{"compound": "cubic Pt", "space_group": "No. 225", "system": "(132)-oriented surface, stepped surface with (111) terraces, unreconstructed", "experiment": "Pt (Fm-3m): mean surface energy 2.28 J/m² (at the melting point)", "method": "DFT (PBEsol)", "remark": "not checked against measurements", "E_surf [J m⁻²]": 2.20}
{"compound": "(0001)-oriented α-Al2O3 with its surface hydroxylated to 15.3 bridging OH per nm²", "system": "O atom (in a molecule with no bond to the surface; bonded to C and Si; accepting 2 H bonds from O) of intact adsorbed SiMe3(OEt), adsorbate coverage of 0.73 per nm²", "method": "PBEsol ΔSCF on r2SCAN+rVV10 geometries", "remark": "not checked against measurements", "core-level O 1s binding-energy shift (relative to O bonded to C and Si in gaseous SiMe3(OEt)) [eV]": -0.54}
{"compound": "rock-salt MgO", "system": "complex of gallium incorporated on the magnesium sublattice and a magnesium monovacancy (GaMg–VMg), charge 0, spin 1/2, about Cs symmetry, nucleus: O with 6 Mg at 2.08 to 2.14 Å, 2.93 Å from the atom with the most spin", "method": "r2SCAN on HSE06 geometries", "remark": "HSE06, which gave the structure, may spread the hole too far; in a test radical the isotropic part was over 25% off the all-electron value", "a_iso(¹⁷O) [MHz]": -4.79, "¹⁷O anisotropic HFCC A_aniso (A∥ = A_iso + 2A_aniso) [MHz]": -6.84}
{"compound": "Si(100)-(2×1), with one H on each dimer atom", "system": "etch step (*Si)2(*SiH)Si• + COF2(g) → (*Si)2(*SiH)SiF + COF(g) (the dangling bond taking F from COF2), 1.18 nm² cell", "method": "r2SCAN+rVV10", "μ⊥(TS) − μ⊥(initial surface) per cell, positive toward the vacuum [e Å]": -0.09, "TS Hirshfeld charge (reacting Si atom) [e]": 0.10, "TS Hirshfeld charge (reacting C atom) [e]": 0.25, "TS Hirshfeld charge (reacting F atom) [e]": -0.09, "outward dipole difference per cell, μ_final − μ_initial, between the surfaces after and before the step, with any gaseous product desorbed [e Å]": -0.12}
{"compound": "hexagonal TaB2", "space_group": "No. 191", "system": "gallium hopping between interstitial positions", "method": "optB86b-vdW on r2SCAN geometries", "remark": "not checked against measurements", "migration barrier within the (001) plane [eV]": 2.80, "upper bound on the 3D migration barrier [eV]": 3.98, "solution energy at the highest saddle point, relative to bulk Ga [eV]": 11.16, "relative energy of the true interstitial configuration, referenced to the most stable configuration with the atom on a host site [eV]": 3.73, "interstitial migration energy Em along a path that never takes a substitutional site [eV]": 0.30}
{"compound": "amorphous HfO2 surface with 6.7 OH groups per square nanometer", "system": "reaction O-H* + AlMe2Cl → O-AlMeCl* + CH4 (first ligand exchange), A_cell = 1.19 nm²", "method": "r2SCAN+rVV10", "remark": "one patch of a glass that a learned potential made", "highest occupied orbital energy E_HOMO of the unreacted slab (vacuum level at zero) [eV]": -5.68, "slab LUMO energy relative to vacuum before the reaction step [eV]": -1.43}
{"compound": "an As dangling bond (backed by two Ga and one As) near the interface of Al2O3 on As-terminated GaAs(001)", "system": "1.6 Å into the GaAs from interface 2, the lower As-terminated (001) face of GaAs against Al2O3, total charge 0, reaction: As-H + H′2 → As-H′ + HH′", "method": "r2SCAN meta-GGA", "remark": "one path at one site in one model; an end point may not be fully relaxed; the climb out of an intermediate well exceeds this barrier; more than one step, with one saddle converged; not checked against measurements", "forward reaction barrier [eV]": 0.67}
{"compound": "bare Re(0001)", "system": "ordered monolayer of the carboxylic acid C5H10O2 (R-COOH → RCOO* + ½ H2, R = butyl), 5.08 molecules per nm², 1 per cell", "method": "rev-vdW-DF2", "remark": "this kind of calculation missed its lab check; such changes were mostly too negative", "coating-induced work function change [eV]": -1.88}
{"compound": "wurtzite AlN", "space_group": "No. 186", "system": "complex of germanium incorporated on the aluminum sublattice and germanium incorporated on the aluminum sublattice (GeAl–GeAl), charge +1, spin 1/2, about Cs symmetry, nucleus: Ge with 4 N at 1.94 to 2.20 Å, part of the defect and with the most spin", "method": "HSE06 hybrid DFT", "remark": "this charge is never the stable one", "CQ(⁷³Ge) [MHz]": 12.7, "electric field gradient asymmetry parameter": 0.74, "N↑ − N↓ in the atom's Voronoi cell [electrons]": 0.300, "s-projected spin magnetization within the atom's PAW sphere [electrons]": 0.205, "local p-channel spin population (PAW-sphere projection) [electrons]": 0.051}
{"compound": "amorphous Ga-Zn-O with Ga:Zn = 1:2", "system": "O atom (bonded to 1 Ga and 2 Zn; 3.36 Å from the defect) at an O vacancy (charge +2; the missing O was bonded to 3 Zn; nearest metals Zn at 2.1 Å, Zn at 2.7 Å, Zn at 2.7 Å, Ga at 3.2 Å and Zn at 3.3 Å)", "method": "r2SCAN meta-GGA", "remark": "not checked against measurements; a learned potential made the glass; includes a lasting rearrangement of the glass; without the cell's charged background, about 0.2 eV higher per unit of positive charge; with the core hole its sign may differ", "ΔEB(O 1s, initial state) with respect to the pristine-film O average [eV]": -0.27, "defect-induced initial-state shift in the O 1s binding energy of the same atom [eV]": 0.28}
{"compound": "reaction Ru(acac)2(CO)2* → Ru(acac)2(CO)* + CO* on Al-terminated RuAl(100) precovered with 22.3 Ru per nm²", "system": "1.61 nm² cell, acac: acetylacetonate", "method": "RPBE//rev-vdW-DF2", "remark": "the program warned about an electronic state; the search may have missed a lower arrangement of the layer; the clean surface was searched harder than the layer; it binds differently on the clean surface", "change in apparent activation energy relative to the clean surface, both measured from the gas phase [eV]": -0.74}
{"compound": "OH-terminated α-cristobalite SiO2(101) with 4.9 single Si-OH groups per nm²", "system": "band of the wag of CH2 bonded to C and Ru (the higher in wavenumber of 2 such; one mode per cell) at the reacting site after the step O-H* + Ru(EtCp)(dmpd) → O-Ru(dmpd)* + EtCpH (dmpd = 2,4-dimethylpentadienyl), 1.6 nm² per periodic cell", "method": "rev-vdW-DF2", "remark": "not checked against measurements; the product may have lower forms", "integrated IR absorption intensity per cell, polarised along the surface normal [km/mol]": 57}
{"compound": "reaction Al(hfac)* → Al* + hfac* on Al-terminated θ-CuAl2(001) precovered with 8.2 F per nm²", "system": "1.83 nm² cell, hfac: hexafluoroacetylacetonate", "method": "rev-vdW-DF2", "remark": "the barrier may be too high, as the path starts above the reactants' lowest state; the surface itself rearranges; the layer rearranges into a higher form than its reference, and a lower one may exist; may include a further rebuilding of the surface", "Al-C bond length in the transition state (breaking bond) [Å]": 2.21, "rigid-slab imaginary frequency at the first-order saddle point, given as a positive number [cm^-1]": 42, "transition-state net Bader charge of the adsorbate [e]": -2.71, "ZPE correction to the forward barrier [eV]": -0.10}
{"compound": "W-doped InGaZnO4 (R3m, 4% of Zn sites, 4.9×10²⁰ cm⁻³)", "system": "Ga and Zn in separate layers, periodic neutral dopants, undoped r2SCAN lattice, site symmetry 3m, no SOC", "method": "LAK on r2SCAN geometries", "remark": "not checked against measurements", "scattering potential of the dopant for conduction electrons (product of cell volume and r.m.s. matrix element, wave vector change 0.50 Å⁻¹, 0.80 eV from the band edge) [eV Å³]": 73}
{"compound": "cubic RuSi", "space_group": "No. 221", "system": "vacancy-mediated aluminum diffusion, replacing silicon, with a silicon-site vacancy as its partner", "method": "r2SCAN meta-GGA", "QTAIM charge of Al in the ground-state configuration [e]": 2.24, "Al magnetic moment in the lowest-energy configuration [μ_B]": 0, "ΔV_rel (ground state) [Å³]": -5.4, "d_min(Al-Ru) in the lowest-energy configuration [Å]": 2.54, "d_min(Al-Si) in the lowest-energy configuration [Å]": 2.87}
{"compound": "amorphous In-Zn-O with In:Zn = 1:3", "system": "O atom (bonded to 1 In and 2 Zn; to 1 In and 3 Zn without the defect; 1.53 Å from the defect) at interstitial H (charge -1; as a hydroxyl; nearest metals Zn at 2.3 Å, Zn at 2.5 Å, Zn at 2.7 Å, In at 2.7 Å and In at 2.7 Å)", "method": "r2SCAN meta-GGA", "remark": "such values missed their lab check; a learned potential made the glass; it may ionize in a larger cell; metals trap two of the electrons, and in HSE06 such forms are almost never as stable as charge +1", "¹⁷O NMR quadrupolar coupling parameter C_Q [MHz]": 2.53, "quadrupolar asymmetry parameter ηQ": 0.41}
{"compound": "the second transition state in the aqueous cleavage of the Ge-O bond of Ge(OGeH3)2(OH)-OGeH3 (a cluster model of GeO2) by HF", "system": "3 further explicit waters, etchant at 1 mol/L, associative path; at this point: H transfer", "method": "ωB97M-V/SMD//B3LYP-D4", "Wiberg bond index of the Ge–O bond to the leaving group": 0.63, "charge of the central Ge in Knizia's intrinsic atomic orbital scheme [e]": 1.73, "IAO charge on the leaving O [e]": -0.93}
{"compound": "Ir(cyclo[CCH2CH2CHCHCH2CH2CH])(MeCp) adsorbed on Ir(111) precovered with 3.7 N per nm²", "system": "slab cell with a surface area of 1.61 nm²", "method": "RPBE//rev-vdW-DF2", "remark": "the same calculation in rev-vdW-DF2 missed its lab check on clean surfaces; an adsorbate's ring lies on the surface, and has nearly left its metal", "formation energy w.r.t. Ir(s) + CH4(g) + H2(g) [eV]": 17.31, "ΔΔE_ads vs. clean surface (positive = weaker binding) [eV]": 0.82}
{"compound": "hexagonal SiC", "space_group": "No. 186", "system": "interstitial B at the C core of the basal 30° Shockley partial, 4H polytype, Burgers vector 1/3⟨1-100⟩, line along ⟨11-20⟩, glide plane (0001), core structure: glide set, with its core atoms paired along the line, one defect per 12.3 Å of line", "method": "r2SCAN meta-GGA", "remark": "this method missed its lab check in Si", "segregation energy to the dislocation with EF at VBM + 0.44 eV, sign chosen so that positive means attraction [eV]": 4.44, "segregation energy to the dislocation with EF at VBM + 1.85 eV, sign chosen so that positive means attraction [eV]": 5.61}
{"compound": "HCOOH adsorbed on Ru(10-15) precovered with 1.2 chd per nm²", "system": "1.69 nm² cell, chd: 1,3-cyclohexadiene", "method": "RPBE//rev-vdW-DF2", "remark": "the same calculation in rev-vdW-DF2 missed its lab check on clean surfaces; an adsorbed state may be short-lived; the clean surface's cell may differ in width", "ΔΔE_ads vs. clean surface (positive = weaker binding) [eV]": 0.22}
{"compound": "amorphous In-Zn oxide (In:Zn = 2:1)", "system": "O atom (bonded to 3 In and 1 Zn; 2.80 Å from the defect) at an O vacancy (charge +2; the missing O was bonded to 3 In; nearest metals In at 2.3 Å, In at 2.3 Å, In at 2.4 Å, Zn at 3.1 Å and In at 3.6 Å)", "method": "r2SCAN meta-GGA", "remark": "such values missed their lab check; a learned potential made the glass", "¹⁷O NMR quadrupolar coupling parameter C_Q [MHz]": 2.75, "quadrupolar asymmetry parameter ηQ": 0.65}
{"compound": "beta-Ga2O3", "system": "complex of zinc incorporated on the gallium sublattice and an oxygen monovacancy (ZnGa–VO), charge 0, spin 1/2, on the O site with 3 Ga at a mean 1.91 Å and the Ga site with 6 O at a mean 2.00 Å, about C1 symmetry, nucleus: Ga with 3 O at 1.84 to 1.88 Å, with the most spin", "method": "DD-PBE0 on HSE06 geometries", "remark": "this charge is never the stable one; the isotropic part lacks core polarization", "isotropic hyperfine parameter a(⁶⁹Ga) [MHz]": 2478, "⁶⁹Ga anisotropic hyperfine parameter b (A∥ = a + 2b) [MHz]": 79.0}
{"compound": "(001)-oriented tetragonal SrTiO3 with a clean TiO2-terminated surface", "system": "etch step CHF3(g) → CHF2 (on 1 O and 1 Ti) + F (on 1 Ti) (CHF3 breaking its C-F bond), 1.21 nm² slab cell", "method": "r2SCAN+rVV10", "remark": "not checked against measurements", "adsorption energy before reaction (negative if bound) [eV]": -0.64, "reaction energy relative to the separated reactants [eV]": -2.37}
{"compound": "CdS", "space_group": "P63mc", "system": "wurtzite structure, in tension along [0001], other stresses relaxed", "method": "DFT (PBEsol)", "true tensile stress at 15% strain [GPa]": 10.4, "true tensile stress at 16.2% strain [GPa]": 10.9, "true tensile stress at 17.5% strain [GPa]": 11.0, "true tensile stress at 18.8% strain [GPa]": 10.7, "true tensile stress at 20% strain [GPa]": 9.61}
{"compound": "hydroxylated monoclinic ZrO2(001), with 7.5 bridging OH per nm²", "system": "band of the skeletal bend at Mo bonded to Cl and five O (mixed with the antisymmetric Zr-O stretch of O bonded to Mo and two Zr; one mode per cell) at the reacting site after the step O-H* + MoO2Cl2 → O-MoO2Cl* + HCl, 1.1 nm² cell", "method": "rev-vdW-DF2", "remark": "not checked against measurements; the product may have lower forms; less sure, as it couples to atoms that were held", "integrated IR absorption intensity per cell, polarised along the surface normal [km/mol]": 11}
{"compound": "cubic GaAl3P4", "space_group": "No. 215", "system": "lithium interstitial defect (Li(i)), ordered alloy, elemental reference states for all atomic chemical potentials", "method": "HSE06 hybrid DFT", "remark": "a lower state may be missing; not checked against measurements", "E_form (EF at midgap) [eV]": -0.50, "favored charge state for the Fermi level at the gap center [e]": 1, "formation energy (charge +1, Fermi level at VBM) [eV]": -1.65}
{"compound": "2H-WSe2", "system": "complex of phosphorus incorporated on the selenium sublattice and rhenium incorporated on the tungsten sublattice (PSe–ReW), 2H polytype, at the measured lattice, charge 0, Cs symmetry, local vibrational mode: the 3rd highest of 3", "method": "DFT (PBEsol)", "harmonic frequency ω [cm^-1]": 321}
{"compound": "TiSi2", "space_group": "Fddd", "system": "I trapped at a vacancy of Si, I next to 5 Ti and 9 Si, including the vacancy's formation, I taken from I2 gas, removed Si referred to the pure element", "method": "r2SCAN meta-GGA", "remark": "not checked against measurements", "solution energy without ZPE correction [eV]": 2.63, "zero-point-corrected energy of solution ΔE_sol [eV]": 2.66}
{"compound": "amorphous indium gallium zinc oxide with an atomic ratio of In:Ga:Zn = 5:1:6", "system": "O atom (bonded to 3 In and 1 Ga at 1.87 to 2.43 Å), undefected host, quenched structure no. 7", "method": "r2SCAN meta-GGA", "remark": "such values missed their lab check; a learned potential made the glass", "¹⁷O NMR quadrupolar coupling parameter C_Q [MHz]": -3.72, "quadrupolar asymmetry parameter ηQ": 0.69}
{"compound": "non-crystalline GeS2", "system": "reaction Ge-S + H2S → Ge-SH + H-S of one molecule with one Ge-S bond, lowest identified by screening such bonds", "method": "r2SCAN on r2SCAN+rVV10 geometries", "remark": "barely checked against measurements; a learned potential made the glass; probably about 0.2 eV too low, to judge by coupled cluster on molecules; the attacked bond doesn't fully break", "reaction barrier measured from the free molecule and the empty glass [eV]": 0.01}
{"compound": "amorphous indium gallium zinc oxide with an atomic ratio of In:Ga:Zn = 3:2:1", "system": "O atom (bonded to 3 In and 1 Ga at 1.89 to 2.37 Å), undefected host, quenched structure no. 7", "method": "HSE06 on r2SCAN geometries", "remark": "such values missed their lab check; a learned potential made the glass", "¹⁷O NMR quadrupolar coupling parameter C_Q [MHz]": 3.86}
{"compound": "interstitial H near the interface of amorphous La2O3 on amorphous SiO2", "system": "3.5 Å into the amorphous SiO2 from interface 2, bonded to 1 O at charge +1, bonded to 1 Si at charge -1", "method": "HSE06 hybrid DFT", "remark": "one site in one model; includes a wider rearrangement of the stack; its depth differs with its charge; this method missed its lab check; includes rebonding", "ΔQ (+1/-1) [amu^½ Å]": 24.6}